LiZn5 in P-62m
functional: PET-MAD-S 1.6 (machine-learned potential)
remark: doubtful: the cell and its end members may not have kept one structure
mixing energy relative to Li and Zn in the P63/mmc structure: -148.6 meV/atom

Li5Zn in P-62m
functional: PET-MAD-S 1.6 (machine-learned potential)
remark: doubtful: the cell and its end members may not have kept one structure
mixing energy relative to Li and Zn in the P63/mmc structure: -53.46 meV/atom